First-principles data

r2SCAN predicts that NbW (space group #129) has a density of 13.66 g/cm³, a mean distance to the nearest neighbour of 2.776 Å, a lattice constant a of 3.216 Å, a lattice constant c of 6.506 Å and a mean distance from the Nb site to its 14 nearest neighbours of 2.993 Å.